DFT results

Calculations on barium hexafluorostannate in R-3m, #166 (in the unit cell of BaIrF6) with SevenNet-l3i5 (machine-learned potential) yield a lowest zone-centre optic mode frequency (negative when imaginary) of -41.42 cm-1.
With MS-B86bl, we obtain for ordered Ba0.5Ca0.5Mo2O4 in Amm2, #38 (+2.4% axial strain in the [001] direction) a mean density of states in a window of roughly ±0.4 eV centred on E_F of 0.306 states/eV per atom.
Calculations on Ga5N2As2Sb in R3m with r²SCAN yield a calculated density of 5.649 g/cm^3, a mean NN distance of 2.178 angstrom, a unit-cell edge length a of 3.748 angstrom, a lattice constant c of 46.98 angstrom and a Ga-site bond distance averaged over the first neighbor shell of 2.272 angstrom.
With optPBE-vdW, we obtain for Nb2Ge3 in I4/mmm, #139 (in the unit cell of W2Ge3) a mean density of states in a window of roughly ±0.2 eV centred on E_F of 0.515 states/eV per atom.